At the r2SCAN level, ordered Mg2RhGe0.5Si0.5 in P-6m2, no. 187 shows a mean Bader charge (Mg) of 1.53 e, a mean Bader charge (Rh) of -2.60 e, a mean Bader charge (Ge) of -0.55 e and a mean Bader charge (Si) of -0.38 e.

At the r2SCAN+U level, Tl2Np3TeO12 in P-1 shows a mean Bader charge (Tl) of 0.82 e, a mean Bader charge (Np) of 2.80 e, a mean Bader charge (Te) of 3.46 e and a mean Bader charge (O) of -1.13 e.

According to r2SCAN+U, Ba2FeO4 in I4/mmm, no. 139 has a mean Bader charge (Ba) of 1.55 e, a mean Bader charge (Fe) of 1.92 e and a mean Bader charge (O) of -1.25 e.

According to r2SCAN, LaScAu2Ga2 in P-3m1 has a mean Bader charge (La) of 1.64 e, a mean Bader charge (Sc) of 1.62 e, a mean Bader charge (Au) of -1.52 e and a mean Bader charge (Ga) of -0.11 e.